Calculated properties

Formula & Symmetry & Functional & Remark & E_form [eV per atom] \\
\hline
ordered Na₀.₂₅Li₀.₇₅H₂N & #5 & PBEsol & - & -0.51 \\
CsTlBr3 & Pm-3m & PBE & - & -1.21 \\
Tl₃InGa₂C₃ & #189 & MACE-MPA-0 (machine-learned potential) & doubtful: it relaxed to a cell whose proportions differ from the given one's by over 8% & 0.76 \\
ordered ZnTe₀.₂₅S₀.₅Se₀.₂₅ & #6 & PET-OMAD-S (machine-learned potential) & - & -0.63 \\